{"compound": "the reactant complex of the gas-phase abstraction Ti(N(CH3)2)2Cl2 + O → Ti(CH3NCH2)(N(CH3)2)Cl2 + OH", "system": "triplet", "method": "ωB97X-D3(BJ)", "C–H distance (bond broken in the reaction) [angstrom]": 1.10, "Mayer bond index of the C-H bond that the reaction cleaves": 0.94, "d(O–H) for the bond formed by the reaction [angstrom]": 2.67, "Mayer bond order of the new O–H bond made by the reaction": 0.00}
{"compound": "gas-phase abstraction Mo((CH3)3CN)2(N(CH3)2)2 + OH → Mo((CH3)3CN)2(CH3NCH2)(N(CH3)2) + H2O", "method": "ωB97X-D3(BJ)", "internuclear separation of the reacting C–H bond in the first reactant [angstrom]": 1.10, "Mayer bond order in reactant 1 of the C–H bond involved in the reaction": 0.95, "Hirshfeld charge of Mo in the first reactant [e]": 0.76, "q_Hirshfeld(C) at the reaction site in the first reactant [e]": -0.07}
{"compound": "the transition state of the gas-phase abstraction Rh(EtCp)(chd) + OH → Rh(cyclo[C(CH2CH2)CHCHCHCH])(chd) + H2O", "system": "doublet path; chd: 1,3-cyclohexadiene", "method": "ωB97X-D3(BJ)", "r_C–H (breaking bond) [angstrom]": 1.21, "MBO(C–H) for the breaking bond": 0.69, "length of the forming O–H bond [angstrom]": 1.33, "Mayer bond order (MBO) of the O–H bond being formed": 0.38}
{"compound": "reactant complex of the gas-phase abstraction Cu(Me-amd) + NH2 → Cu(CH3NC(CH3)NCH2) + NH3", "system": "doublet; Me-amd: N,N'-dimethylacetamidinate", "method": "ωB97X-D3(BJ)", "C–H distance (bond broken in the reaction) [angstrom]": 1.10, "Mayer bond index of the C-H bond that the reaction cleaves": 0.97, "d(N–H) for the bond formed by the reaction [angstrom]": 4.44, "Mayer bond order of the new N–H bond made by the reaction": 0.00}
{"compound": "gas-phase abstraction by O from Ir(N,N'-dimethylacetamidinate)(CO)2, giving Ir(CH3NC(CH2)NCH3)(CO)2 + OH", "system": "Me-amd: N,N'-dimethylacetamidinate", "method": "ωB97X-D3(BJ)", "internuclear separation of the reacting C–H bond in the first reactant [angstrom]": 1.10, "Mayer bond order in reactant 1 of the C–H bond involved in the reaction": 0.94, "Hirshfeld charge of Ir in the first reactant [e]": 0.06, "q_Hirshfeld(C) at the reaction site in the first reactant [e]": -0.10}
{"compound": "the reactant complex of the gas-phase abstraction Ir(EtCp)(CO)2 + CH3 → Ir(cyclo[C(CHCH3)CHCHCHCH])(CO)2 + CH4", "system": "doublet", "method": "ωB97X-D3(BJ)", "C–H distance (bond broken in the reaction) [angstrom]": 1.10, "Mayer bond index of the C-H bond that the reaction cleaves": 0.94, "d(C–H) for the bond formed by the reaction [angstrom]": 2.92, "Mayer bond order of the new C–H bond made by the reaction": 0.00}
{"compound": "product complex of the gas-phase abstraction Ti(N(CH3)2)3Cp + OH → Ti(CH3NCH2)(N(CH3)2)2Cp + H2O", "system": "doublet spin state", "method": "ωB97X-D3(BJ)", "C–H distance (bond broken in the reaction) [angstrom]": 3.04, "Mayer bond index of the C-H bond that the reaction cleaves": 0.00, "d(O–H) for the bond formed by the reaction [angstrom]": 0.99, "Mayer bond order of the new O–H bond made by the reaction": 0.95}
{"compound": "entrance complex for the Zn(CH3CH)(C2H5) + NH3 abstraction channel of the gas-phase Zn(C2H5)2 + NH2 reaction", "system": "doublet spin state", "method": "ωB97X-D3(BJ)", "C–H distance (bond broken in the reaction) [angstrom]": 1.10, "Mayer bond index of the C-H bond that the reaction cleaves": 0.96, "d(N–H) for the bond formed by the reaction [angstrom]": 3.09, "Mayer bond order of the new N–H bond made by the reaction": 0.00}
{"compound": "formation of Ga(CH2)(CH3)2 and NH3 from Ga(CH3)3 and NH2 via gas-phase abstraction", "method": "ωB97X-D3(BJ)", "internuclear separation of the reacting C–H bond in the first reactant [angstrom]": 1.10, "Mayer bond order in reactant 1 of the C–H bond involved in the reaction": 0.95, "Hirshfeld charge of Ga in the first reactant [e]": 0.52, "q_Hirshfeld(C) at the reaction site in the first reactant [e]": -0.29}
{"compound": "transition state of the gas-phase abstraction Cu(Me-amd) + CH3 → Cu(CH3NC(CH3)NCH2) + CH4", "system": "doublet path; Me-amd: N,N'-dimethylacetamidinate", "method": "ωB97X-D3(BJ)", "r_C–H (breaking bond) [angstrom]": 1.48, "MBO(C–H) for the breaking bond": 0.41, "length of the forming C–H bond [angstrom]": 1.53, "Mayer bond order (MBO) of the C–H bond being formed": 0.33}
{"compound": "the gas-phase abstraction B(CH3)3 + O → B(CH2)(CH3)2 + OH", "method": "ωB97X-D3(BJ)", "internuclear separation of the reacting C–H bond in the first reactant [angstrom]": 1.11, "Mayer bond order in reactant 1 of the C–H bond involved in the reaction": 0.91, "q_Hirshfeld(C) at the reaction site in the first reactant [e]": -0.22}
{"compound": "gas-phase abstraction Ti(CH3CH(CH3)O)4 + H → Ti(CH3CH(CH3)O)3(CH3C(CH3)O) + H2", "method": "ωB97X-D3(BJ)", "internuclear separation of the reacting C–H bond in the first reactant [angstrom]": 1.11, "Mayer bond order in reactant 1 of the C–H bond involved in the reaction": 0.93, "Hirshfeld charge of Ti in the first reactant [e]": 0.60, "q_Hirshfeld(C) at the reaction site in the first reactant [e]": 0.04}
{"compound": "transition state of the gas-phase abstraction Ru(CH2CHCHCH2)(PhEt) + O → Ru(cyclo[C(CH2CH2)CHCHCHCHCH])(CH2CHCHCH2) + OH", "system": "triplet path; PhEt: ethylbenzene", "method": "ωB97X-V", "r_C–H (breaking bond) [angstrom]": 1.38, "MBO(C–H) for the breaking bond": 0.48, "length of the forming O–H bond [angstrom]": 1.13, "Mayer bond order (MBO) of the O–H bond being formed": 0.58}
{"compound": "the gas-phase abstraction Ir(EtCp)(CO)2 + H → Ir(cyclo[C(CHCH3)CHCHCHCH])(CO)2 + H2", "method": "ωB97X-D3(BJ)", "internuclear separation of the reacting C–H bond in the first reactant [angstrom]": 1.10, "Mayer bond order in reactant 1 of the C–H bond involved in the reaction": 0.94, "Hirshfeld charge of Ir in the first reactant [e]": 0.04, "q_Hirshfeld(C) at the reaction site in the first reactant [e]": -0.07}
{"compound": "the product complex of the gas-phase abstraction Ru(C2H5)Cp(CO)2 + O → Ru(C2H4)Cp(CO)2 + OH", "system": "triplet", "method": "ωB97X-D3(BJ)", "C–H distance (bond broken in the reaction) [angstrom]": 3.58, "Mayer bond index of the C-H bond that the reaction cleaves": 0.00, "d(O–H) for the bond formed by the reaction [angstrom]": 0.96, "Mayer bond order of the new O–H bond made by the reaction": 0.97}
{"compound": "transition state of the gas-phase abstraction Rh(EtCp)(CO)2 + OH → Rh(cyclo[C(CH2CH2)CHCHCHCH])(CO)2 + H2O", "system": "doublet PES", "method": "ωB97X-D3(BJ)", "r_C–H (breaking bond) [angstrom]": 1.22, "MBO(C–H) for the breaking bond": 0.67, "length of the forming O–H bond [angstrom]": 1.30, "Mayer bond order (MBO) of the O–H bond being formed": 0.40}
{"compound": "gas-phase abstraction by O from Rh(N,N'-dimethylacetamidinate)(CO)2, giving Rh(CH3NC(CH3)NCH2)(CO)2 + OH", "system": "Me-amd: N,N'-dimethylacetamidinate", "method": "ωB97X-D3(BJ)", "internuclear separation of the reacting C–H bond in the first reactant [angstrom]": 1.10, "Mayer bond order in reactant 1 of the C–H bond involved in the reaction": 0.96, "Hirshfeld charge of Rh in the first reactant [e]": 0.22, "q_Hirshfeld(C) at the reaction site in the first reactant [e]": -0.07}
{"compound": "product complex of the gas-phase abstraction Rh(C2H4)2(acac) + O → Rh(CH3C(O)CHC(CH2)O)(C2H4)2 + OH", "system": "triplet; acac: acetylacetonate", "method": "ωB97X-D3(BJ)", "C–H distance (bond broken in the reaction) [angstrom]": 3.81, "Mayer bond index of the C-H bond that the reaction cleaves": 0.00, "d(O–H) for the bond formed by the reaction [angstrom]": 0.97, "Mayer bond order of the new O–H bond made by the reaction": 0.96}
{"compound": "transition state of the gas-phase abstraction Co(Me-amd)2 + CH3 → Co(CH3NC(CH3)NCH2)(Me-amd) + CH4", "system": "triplet path; Me-amd: N,N'-dimethylacetamidinate", "method": "ωB97X-D3(BJ)", "r_C–H (breaking bond) [angstrom]": 1.26, "MBO(C–H) for the breaking bond": 0.61, "length of the forming C–H bond [angstrom]": 1.47, "Mayer bond order (MBO) of the C–H bond being formed": 0.42}